First-principles data

When an O atom (bonded to 2 In, 1 Ga and 1 Zn; 2.72 Å from the defect) at an O vacancy holding one H (charge -1; as H on metal; the missing O was bonded to 3 In and 1 Zn; nearest metals In at 1.7 Å, Zn at 1.7 Å, In at 2.1 Å, In at 2.5 Å and Ga at 3.6 Å) in InGaZnO4 in the amorphous state is calculated with LAK on r2SCAN geometries (remark: such values missed their lab check; a learned potential made the glass; it may ionize in a larger cell; metals trap two of the electrons, and in HSE06 such forms are almost never as stable as charge +1; the sign means little, as η is near 1), the oxygen-17 quadrupolar coupling C_Q is -2.33 MHz.
When an O atom (bonded to 3 In and 1 Ga at 1.95 to 2.39 Å) in amorphous oxide of In and Ga in the atomic ratio 2:1 (defect-free, melt-quenched sample 4) is calculated with r²SCAN (remark: such values missed their lab check; a learned potential made the glass), the oxygen-17 quadrupolar coupling C_Q is 2.98 MHz and the asymmetry parameter of the nuclear quadrupole interaction is 0.50.
When an O atom (bonded to 2 In and 1 Ga at 1.88 to 2.18 Å) in amorphous oxide of In and Ga in the atomic ratio 1:1 (defect-free, melt-quenched sample 6) is calculated with r²SCAN (remark: such values missed their lab check; a learned potential made the glass), the oxygen-17 quadrupolar coupling C_Q is 2.73 MHz and the asymmetry parameter of the nuclear quadrupole interaction is 0.51.
We ran LAK on r2SCAN geometries on an O atom (bonded to 3 In; to 3 In and 1 Zn without the defect; 2.71 Å from the defect) at interstitial H (charge +1; as a hydroxyl; nearest metals Zn at 2.5 Å, Zn at 2.5 Å, In at 2.7 Å, In at 3.0 Å and In at 3.0 Å) in amorphous oxide of In and Zn in the atomic ratio 1:1 (remark: such values missed their lab check; a learned potential made the glass) and found that its oxygen-17 quadrupolar coupling C_Q is 4.86 MHz.
When an O atom (bonded to 1 Ga and 2 Zn; 3.18 Å from the defect) at an O vacancy with one H 3.8 Å away (charge -1; as H on metal; the missing O was bonded to 3 Ga; the metals nearest to the vacant site are Ga at 1.4 Å, In at 2.1 Å, Zn at 2.4 Å, Ga at 3.3 Å and Ga at 3.4 Å) in a-In–Ga–Zn–O with cation ratio In:Ga:Zn = 1:3:2 is calculated with HSE06 on r2SCAN geometries (remark: such values missed their lab check; a learned potential made the glass; metals trap two of the electrons, and in HSE06 such forms are almost never as stable as charge +1), the oxygen-17 quadrupolar coupling C_Q is 5.93 MHz.
When an O atom (bonded to 3 Ga; 2.79 Å from the defect) at interstitial H (charge -1; as a hydroxyl; nearest metals Ga at 2.4 Å, Ga at 2.6 Å, Ga at 2.8 Å, Ga at 2.8 Å and Ga at 2.9 Å) in Ga2O3 in the amorphous state is calculated with r²SCAN (remark: such values missed their lab check; a learned potential made the glass; metals trap two of the electrons), the oxygen-17 quadrupolar coupling C_Q is 6.25 MHz and the asymmetry parameter of the nuclear quadrupole interaction is 0.49.
We ran LAK on r2SCAN geometries on an O atom (bonded to 2 In and 1 Ga; 2.74 Å from the defect) at an O vacancy with one H 3.5 Å away (charge -1; as H on metal; the missing O was bonded to 1 In, 1 Ga and 1 Zn; the metals nearest to the vacant site are Zn at 1.7 Å, In at 1.9 Å, In at 2.4 Å, Zn at 3.3 Å and In at 3.4 Å) in a-In–Ga–Zn–O with cation ratio In:Ga:Zn = 2:1:2 (remark: such values missed their lab check; a learned potential made the glass; it may ionize in a larger cell; metals trap two of the electrons, and in HSE06 such forms are almost never as stable as charge +1) and found that its oxygen-17 quadrupolar coupling C_Q is 4.75 MHz.
We ran r²SCAN on an O atom (bonded to 4 Zn; 3.55 Å from the defect) at an O vacancy (charge 0; the missing O was bonded to 4 Zn; nearest metals Zn at 1.5 Å, Zn at 1.7 Å, Zn at 2.4 Å, Zn at 2.9 Å and Zn at 3.0 Å) in amorphous oxide of Ga and Zn in the atomic ratio 1:5 (remark: such values missed their lab check; a learned potential made the glass; includes a lasting rearrangement of the glass) and found that its oxygen-17 quadrupolar coupling C_Q is -1.78 MHz and its asymmetry parameter of the nuclear quadrupole interaction is 0.44.
We ran LAK on r2SCAN geometries on an O atom (bonded to 2 In and 1 Zn; 2.96 Å from the defect) at interstitial H (charge +1; as a hydroxyl; nearest metals In at 2.5 Å, In at 2.6 Å, In at 2.7 Å, In at 2.8 Å and Zn at 2.9 Å) in amorphous oxide of In and Zn in the atomic ratio 5:1 (remark: such values missed their lab check; a learned potential made the glass) and found that its oxygen-17 quadrupolar coupling C_Q is -3.47 MHz.
We ran HSE06 on r2SCAN geometries on an O atom (bonded to 4 In at 2.09 to 2.28 Å) in amorphous oxide of In and Zn in the atomic ratio 2:1 (defect-free, melt-quenched sample 6) (remark: such values missed their lab check; a learned potential made the glass) and found that its oxygen-17 quadrupolar coupling C_Q is -2.46 MHz.
We ran HSE06 on r2SCAN geometries on an O atom (bonded to 2 In and 2 Zn at 1.97 to 2.25 Å) in amorphous oxide of In and Zn in the atomic ratio 1:3 (defect-free, melt-quenched sample 7) (remark: such values missed their lab check; a learned potential made the glass) and found that its oxygen-17 quadrupolar coupling C_Q is 1.70 MHz.
When an O atom (bonded to 2 In and 2 Ga at 1.83 to 2.30 Å) in a-In–Ga–Zn–O with cation ratio In:Ga:Zn = 2:3:1 (defect-free, melt-quenched sample 6) is calculated with HSE06 on r2SCAN geometries (remark: such values missed their lab check; a learned potential made the glass; the sign means little, as η is near 1), the oxygen-17 quadrupolar coupling C_Q is -3.61 MHz.
We ran HSE06 on r2SCAN geometries on an O atom (bonded to 2 Ga and 1 Zn at 1.84 to 2.08 Å) in amorphous oxide of Ga and Zn in the atomic ratio 5:1 (defect-free, melt-quenched sample 8) (remark: such values missed their lab check; a learned potential made the glass) and found that its oxygen-17 quadrupolar coupling C_Q is 5.42 MHz.
When an O atom (bonded to 1 Ga and 3 Zn; 3.62 Å from the defect) at an O vacancy holding one H (charge -1; as H on metal; the missing O was bonded to 1 In, 1 Ga and 2 Zn; nearest metals Zn at 1.6 Å, Zn at 1.8 Å, Ga at 2.2 Å, In at 2.3 Å and Zn at 2.6 Å) in a-In–Ga–Zn–O with cation ratio In:Ga:Zn = 1:3:6 is calculated with LAK on r2SCAN geometries (remark: such values missed their lab check; a learned potential made the glass; it may ionize in a larger cell; metals trap two of the electrons, and in HSE06 such forms are almost never as stable as charge +1), the oxygen-17 quadrupolar coupling C_Q is 1.60 MHz.
When an O atom (bonded to 2 In and 2 Zn at 2.01 to 2.18 Å) in a-In–Ga–Zn–O with cation ratio In:Ga:Zn = 1:1:2 (defect-free, melt-quenched sample 8) is calculated with HSE06 on r2SCAN geometries (remark: such values missed their lab check; a learned potential made the glass), the oxygen-17 quadrupolar coupling C_Q is -4.41 MHz.
We ran r²SCAN on an O atom (bonded to 1 In and 2 Ga; 2.70 Å from the defect) at an O vacancy holding two H (charge +2; as one H on metal and a hydroxyl; the missing O was bonded to 3 Ga and 1 Zn; nearest metals Ga at 1.8 Å, Ga at 2.0 Å, Ga at 2.4 Å, Zn at 2.7 Å and Ga at 3.5 Å) in amorphous In-Ga-Zn oxide (In:Ga:Zn = 1:4:1) (remark: such values missed their lab check; a learned potential made the glass) and found that its oxygen-17 quadrupolar coupling C_Q is 5.31 MHz and its asymmetry parameter of the nuclear quadrupole interaction is 0.25.
When an O atom (bonded to 3 In and 1 Zn; 2.34 Å from the defect) at interstitial H (charge -1; as H on metal; nearest metals Zn at 1.7 Å, Zn at 2.0 Å, In at 2.0 Å, In at 2.8 Å and Zn at 3.3 Å) in amorphous oxide of In and Zn in the atomic ratio 1:2 is calculated with r²SCAN (remark: such values missed their lab check; a learned potential made the glass; it may ionize in a larger cell; usually not the lowest form at this charge), the oxygen-17 quadrupolar coupling C_Q is 2.26 MHz and the asymmetry parameter of the nuclear quadrupole interaction is 0.77.
We ran r²SCAN on an O atom (bonded to 2 In and 1 Ga at 1.81 to 2.16 Å) in amorphous In-Ga oxide (In:Ga = 3:1) (defect-free, quenched sample 7) (remark: such values missed their lab check; a learned potential made the glass) and found that its oxygen-17 quadrupolar coupling C_Q is 5.57 MHz and its asymmetry parameter of the nuclear quadrupole interaction is 0.36.
We ran r²SCAN on an O atom (bonded to 2 Ga and 1 Zn; 3.58 Å from the defect) at an O vacancy (charge 0; the missing O was bonded to 3 Ga; nearest metals Ga at 1.5 Å, Ga at 1.9 Å, Ga at 2.2 Å, Ga at 3.1 Å and Zn at 3.4 Å) in amorphous oxide of Ga and Zn in the atomic ratio 2:1 (remark: such values missed their lab check; a learned potential made the glass; includes a lasting rearrangement of the glass) and found that its oxygen-17 quadrupolar coupling C_Q is 5.36 MHz and its asymmetry parameter of the nuclear quadrupole interaction is 0.29.
We ran r²SCAN on an O atom (bonded to 1 In and 2 Ga; 2.95 Å from the defect) at an O vacancy (charge +2; the missing O was bonded to 2 Ga; nearest metals Ga at 1.9 Å, Ga at 2.7 Å, Ga at 2.8 Å, In at 2.8 Å and Ga at 3.1 Å) in amorphous In-Ga oxide (In:Ga = 1:2) (remark: such values missed their lab check; a learned potential made the glass) and found that its oxygen-17 quadrupolar coupling C_Q is 4.57 MHz and its asymmetry parameter of the nuclear quadrupole interaction is 0.77.
When an O atom (bonded to 3 In and 1 Zn; 2.94 Å from the defect) at an O vacancy holding two H (charge 0; as two H on metals; the missing O was bonded to 2 In and 2 Zn; nearest metals Zn at 1.9 Å, In at 2.2 Å, In at 2.5 Å, Zn at 2.7 Å and Zn at 3.6 Å) in amorphous oxide of In and Zn in the atomic ratio 1:5 is calculated with r²SCAN (remark: such values missed their lab check; a learned potential made the glass), the oxygen-17 quadrupolar coupling C_Q is 2.49 MHz and the asymmetry parameter of the nuclear quadrupole interaction is 0.73.
We ran LAK on r2SCAN geometries on an O atom (bonded to 3 In and 1 Zn; 2.89 Å from the defect) at interstitial H (charge -1; as a hydroxyl; nearest metals In at 2.6 Å, In at 2.7 Å, In at 2.8 Å, Zn at 3.2 Å and In at 3.2 Å) in a-In–Ga–Zn–O with cation ratio In:Ga:Zn = 4:1:1 (remark: such values missed their lab check; a learned potential made the glass; it may ionize in a larger cell; metals trap two of the electrons, and in HSE06 such forms are almost never as stable as charge +1) and found that its oxygen-17 quadrupolar coupling C_Q is -2.55 MHz.
When an O atom (bonded to 2 In and 1 Ga; 3.31 Å from the defect) at interstitial H (charge -1; as a hydroxyl; nearest metals Ga at 2.2 Å, Ga at 2.4 Å, In at 2.7 Å, In at 3.0 Å and Ga at 3.2 Å) in amorphous oxide of In and Ga in the atomic ratio 1:5 is calculated with r²SCAN (remark: such values missed their lab check; a learned potential made the glass; metals trap two of the electrons, and in HSE06 such forms are almost never as stable as charge +1; includes a lasting rearrangement of the glass), the oxygen-17 quadrupolar coupling C_Q is 3.80 MHz and the asymmetry parameter of the nuclear quadrupole interaction is 0.77.
We ran HSE06 on r2SCAN geometries on an O atom (bonded to 3 Ga at 1.87 to 1.91 Å) in amorphous Ga-Zn oxide (Ga:Zn = 1:2) (defect-free, quenched sample 3) (remark: such values missed their lab check; a learned potential made the glass) and found that its oxygen-17 quadrupolar coupling C_Q is 6.12 MHz.
We ran HSE06 on r2SCAN geometries on an O atom (bonded to 2 Ga and 2 Zn at 1.83 to 2.33 Å) in amorphous oxide of Ga and Zn in the atomic ratio 1:1 (defect-free, melt-quenched sample 6) (remark: such values missed their lab check; a learned potential made the glass; the sign means little, as η is near 1) and found that its oxygen-17 quadrupolar coupling C_Q is -3.11 MHz.
When an O atom (bonded to 1 In and 2 Ga; 3.39 Å from the defect) at interstitial H (charge -1; as H on metal; nearest metals In at 1.7 Å, Ga at 2.5 Å, Ga at 3.1 Å, Ga at 3.1 Å and In at 3.2 Å) in a-In–Ga–Zn–O with cation ratio In:Ga:Zn = 1:2:1 is calculated with HSE06 on r2SCAN geometries (remark: such values missed their lab check; a learned potential made the glass; usually not the lowest form at this charge), the oxygen-17 quadrupolar coupling C_Q is 6.05 MHz.
We ran HSE06 on r2SCAN geometries on an O atom (bonded to 3 In at 2.06 to 2.13 Å) in a-In–Ga–Zn–O with cation ratio In:Ga:Zn = 3:2:1 (defect-free, melt-quenched sample 8) (remark: such values missed their lab check; a learned potential made the glass) and found that its oxygen-17 quadrupolar coupling C_Q is 4.79 MHz.